Hf2(AsO4)2(SO4) [Cc]
functional: r2SCAN shifted to the HSE06 gap
long-wavelength index of refraction: 1.64
high-frequency dielectric constant: 2.69
n at 589 nm: 1.66
optical birefringence (λ → ∞): 0.010
birefringence Δn at 589 nm: 0.011
Abbe's number: 53

MgPd9Sn2 [P4/mmm]
functional: r2SCAN meta-GGA
minimum magnesium–palladium bond distance d_min: 2.79 Å
Pd–Pd nearest-neighbor distance: 2.79 Å
minimum palladium–tin bond distance d_min: 2.80 Å

Sr2Mn3As2O2 [I4/mmm]
functional: r2SCAN meta-GGA
stiffness coefficient c11: 157 GPa
stiffness coefficient c12: 51.2 GPa
stiffness coefficient c13: 33.7 GPa
stiffness coefficient c33: 97.7 GPa
stiffness coefficient c44: 49.1 GPa
stiffness coefficient c66: 62.8 GPa

Ca2Ni2Ga [Immm]
functional: r2SCAN meta-GGA
Bader partial charge averaged over Ca sites: 1.29 e
Bader partial charge averaged over Ni sites: -1.00 e
Bader partial charge averaged over Ga sites: -0.58 e

Hf3AuN [Cmcm]
functional: r2SCAN meta-GGA
ε_1 at 633 nm: 5.9
dielectric loss factor ε″ at 633 nm wavelength: 19

C30H22N8O2 [P-1]
functional: r2SCAN+rVV10
electric field gradient V_zz at O: -12.9 ×10²¹ V/m²
quadrupole asymmetry parameter for oxygen: 0.87
absolute value of the nuclear quadrupole coupling constant of oxygen: 7.99 MHz
highest ν_NQR(O): 2.16 MHz

Au4ZnGa2 [R-3m]
functional: r2SCAN meta-GGA
worst-axis resistivity scaling figure of merit ρ_0 × λ: 11.8 ×10⁻¹⁶ Ω m²

AgMgF6 [P-31c]
functional: r2SCAN shifted to the HSE06 gap
calculated absorption onset energy minus bandgap: 0.08 eV
threshold energy for direct absorption of 10 per micrometer: 2.52 eV
direct absorption coefficient at 589 nm: 0.00 per μm
theoretical maximum power conversion efficiency of a 0.5 μm thick solar cell from direct absorption: 13.8 %

LiTi2I6 [P-1]
functional: r2SCAN+U+rVV10 shifted to the HSE06 gap
long-wavelength index of refraction: 2.25
high-frequency dielectric constant: 5.06
n at 589 nm: 2.36
optical birefringence (λ → ∞): 0.165
birefringence Δn at 589 nm: 0.211
threshold energy for direct absorption of 1 per micrometer: 1.33 eV

TlHg2UF6 [Fm-3m]
functional: r2SCAN+U
electric field gradient V_zz at Tl: 0.00 ×10²¹ V/m²
electric field gradient V_zz at Hg: 0.00 ×10²¹ V/m²
electric field gradient V_zz at U: 0.00 ×10²¹ V/m²
electric field gradient V_zz at F: 4.75 ×10²¹ V/m²
quadrupole asymmetry parameter for fluorine: 0.00

Sc3Ga2 [P4/mbm]
functional: r2SCAN meta-GGA
interband part of Im ε(ω) at a photon energy of 3 eV: 9.0
interband part of Im ε(ω) at a photon energy of 5 eV: 8.1

TaMo3Se2S6 [Pmm2]
functional: r2SCAN+rVV10
Fermi-level density of states: 0.21 per eV per atom

La2MoO5 [P4/m]
functional: r2SCAN+U
La 5d electron count per atom (filled states): 1.1
mean energy of the filled lanthanum 5d states measured from the valence band edge: -3.90 eV
La 4f electron count per atom (filled states): 0.2
mean energy of the filled lanthanum 4f states measured from the valence band edge: -2.92 eV
Mo 4d electron count per atom (filled states): 3.8
mean energy of the filled molybdenum 4d states measured from the valence band edge: -4.12 eV

NbP2Se8 [P-4n2]
functional: r2SCAN+rVV10
ab-plane effective electron mass: 1.9 m0
electron effective mass along c: 3.3 m0

Li3Mg2RuO6 [C2/m]
functional: r2SCAN meta-GGA
Bader volume averaged over Li sites: 3.0 Å³
Bader volume averaged over Mg sites: 4.4 Å³
Bader volume averaged over Ru sites: 9.6 Å³
Bader volume averaged over O sites: 13.7 Å³

CaLaRhAu [Amm2]
functional: r2SCAN meta-GGA
incompressibility: 67 GPa

BaMg12Au6 [R-3m]
functional: r2SCAN meta-GGA
DOS at E_F with SOC: 0.37 per eV per atom

In3AsTeSe2 [Cm]
functional: HSE06 hybrid DFT
calculated band-gap energy: 1.15 eV

AuBi [P6_3/mmc]
functional: r2SCAN+rVV10
calculated electronic band gap E_g with SOC included: 0.00 eV

Sm-type dysprosium
functional: r2SCAN meta-GGA
Dy–Dy nearest-neighbor distance: 3.53 Å

LiOsO4 [P2/c]
functional: r2SCAN meta-GGA
interband part of Im ε(ω) at a photon energy of 0.5 eV: 17
interband part of Im ε(ω) at a photon energy of 0.75 eV: 9.0
interband part of Im ε(ω) at a photon energy of 1 eV: 5.6
interband part of Im ε(ω) at a photon energy of 1.25 eV: 3.6
interband part of Im ε(ω) at a photon energy of 1.5 eV: 1.3
interband part of Im ε(ω) at a photon energy of 2 eV: 0.07

NaTlSr2Cl6 [R3]
functional: r2SCAN+rVV10
Tl 6s electron count per atom (filled states): 2.0
mean energy of the filled thallium 6s states measured from the valence band edge: -2.82 eV
Tl 6p electron count per atom (filled states): 0.8
Cl 3p electron count per atom (filled states): 5.7
mean energy of the filled chlorine 3p states measured from the valence band edge: -1.65 eV

Y2InN [P6_3/mmc]
functional: r2SCAN meta-GGA
Fermi-level density of states: 0.53 per eV per atom

NaGa4I5 [I4/m]
functional: r2SCAN+rVV10 shifted to the HSE06 gap
n(E ⊥ c) at 589 nm: 2.99
refractive index n in the crystallographic c direction at λ = 589 nm: 3.17

C20H15NO3 [P-1]
functional: r2SCAN+rVV10
volume per atom: 9.4 A^3/atom

CsCdRuBr6 [C2]
functional: r2SCAN+rVV10
VB effective density of states at 300 K: 6.4e+20 per cm³
separation of the two highest valence bands in the VBM spin channel: 0.00 eV
energy spacing ΔE between the α- and β-spin valence-band tops: 0.33 eV

C11H14O8 [P2_1]
functional: r2SCAN+rVV10 shifted to the HSE06 gap
threshold energy for direct absorption of 1 per micrometer: 5.93 eV
calculated absorption onset energy minus bandgap: 0.09 eV
threshold energy for direct absorption of 10 per micrometer: 6.78 eV
direct absorption coefficient at 589 nm: 0.00 per μm
theoretical maximum power conversion efficiency of a 0.5 μm thick solar cell from direct absorption: 0.0 %

Cu2MgRh4S8 [R-3m]
functional: r2SCAN meta-GGA
conduction-band density-of-states effective mass: 1.3 m0
electron effective density of states (Nc) at 300 K: 3.9e+19 per cm³
energy separation to the next conduction band: 0.50 eV
hole eff. mass: 2.0 m0
density of states effective mass of holes: 7.4 m0
VB effective density of states at 300 K: 5e+20 per cm³

YBO3 (yttrium borate) [P-1]
functional: r2SCAN meta-GGA
r²SCAN bandgap excluding SOC: 6.00 eV

MgPt2Ag [P4/mmm]
functional: r2SCAN meta-GGA
Pt-5d N(E_F) per eV per Pt atom: 0.36
Ag-4d N(E_F) per eV per Ag atom: 0.064

TiTaMo [Cmcm]
functional: r2SCAN meta-GGA
interband part of Im ε(ω) at a photon energy of 3 eV: 17
interband part of Im ε(ω) at a photon energy of 5 eV: 16

Ta4ZnGa [P4/mcc]
functional: r2SCAN meta-GGA
absorption cross section per unit volume of a small sphere in water from 400 to 700 nm: 12 μm²/μm³
absorption cross section per unit volume of a small sphere in water from 700 to 1350 nm: 4.6 μm²/μm³